[rVV10] C10H7Sb3 [#2]: incompressibility = 11 GPa
[r²SCAN] Sc2IrNi2Pt [C2/c]: density of states N(E) averaged over approximately E_F ± 0.4 eV = 0.820 states/eV per atom